{"formula": "InGaZnO4 (R3m) with W on 25% of the In sites (3.1×10²¹ cm⁻³)", "case": "crystal with Ga and Zn in separate layers, periodic array of neutral dopants, at the undoped r2SCAN lattice, no spin-orbit coupling", "xc": "HSE06 on r²SCAN geometries", "remark": "not checked against measurements; dopant states pin the Fermi level, so the carrier count is an estimate", "share of the conduction band edge on W [%]": 16, "spin splitting of the conduction band edge (minority minus majority) [eV]": -0.113}